DFT results

Crystal	Theory	Remark	Relative energy of substitutional B, referenced to the most stable B state there [eV]	Excess energy of B on an interstitial site over the most favorable B configuration there [eV]
B diffusion along the Σ19 (116)[1-10] symmetric tilt grain boundary in bcc Mo	DFT-PBEsol	the same calculation in r2SCAN missed its lab check	0.50	0.00